Q: What does HSE06+D3 give for SiSe2 (space group P21/c)?
A: The calculated bandgap energy is 3.31 eV.
Measurements on SiSe2 (phase not stated) find a band gap of 2.4 eV.

Q: What does LDA (VWN) give for K5H3F2 (space group #12)?
A: The calculated bandgap energy is 3.47 eV.